Simulation summary

formula	symmetry	case	method	result
ZnZr₃	Cmcm	-	optB88-vdW	mean density of states in a window of roughly ±0.2 eV centred on EF 1.338 states/eV per atom
Ta₃VC₂	Pm	-	r²SCAN	mean density of states in a window of roughly ±0.2 eV centred on EF 0.300 states/eV per atom; isotropically averaged Drude plasma energy 3.254 eV; directionally averaged resistivity–mean free path product 22.36 10⁻¹⁶ Ω m²
ZrTiPd2Cu2Al2	P-4m2	-	vdW-DF-C09	mean density of states in a window of roughly ±0.2 eV centred on EF 0.467 states/eV per atom
SnSTe	P6₃mc	+2% [11̄00] uniaxial strain	HSE03+SOC	mean density of states in a window of roughly ±0.2 eV centred on EF 0.158 states/eV per atom
VSn₂S₃Se₃	R3	+2.4% equibiaxial strain in (0001), other strain components zero	rVV10	mean density of states in a window of roughly ±0.2 eV centred on EF 0.314 states/eV per atom; strain-induced change in total energy 10.81 meV atom⁻¹; mean in-plane stress σ∥ (positive = tensile) 2.854 GPa
Ni₃Ga₂Ge	P3̄m1	-	r²SCAN	mean density of states in a window of roughly ±0.2 eV centred on EF 0.331 states/eV per atom; isotropically averaged Drude plasma energy 6.238 eV; ab-plane unscreened plasma frequency 6.448 eV; directionally averaged resistivity–mean free path product 9.563 10⁻¹⁶ Ω m²; bulk resistivity × MFP, basal plane 8.989 10⁻¹⁶ Ω m²; ρλ figure of merit for c-axis transport 10.96 10⁻¹⁶ Ω m²
MgPd₃Ni₂	P3̄m1	-	HSEsol	mean density of states in a window of roughly ±0.2 eV centred on EF 0.332 states/eV per atom; near-EF spin polarization -56.31 %; largest atomic spin magnetic moment 1.350 Bohr magnetons
TaTi3C2Si2	Pmm2	-	SOGGA	mean density of states in a window of roughly ±0.2 eV centred on EF 0.589 states/eV per atom